Simulation summary

SrLaAu2P2 (P-3m1), -1.2% uniaxial strain along [11-20] | r²SCAN+rVV10+SOC | D(E) averaged from about 0.2 eV below to about 0.2 eV above E_F: 0.330 states/eV per atom | energy relative to the unstrained structure: 1.465 meV/atom | uniaxial tensile stress (negative in compression): -1.748 GPa
Ta3Co2Cu (No. 164) | r2SCAN (remark: without LO-TO splitting) | highest phonon wavenumber at q = 0 (without LO–TO splitting): 240 cm⁻¹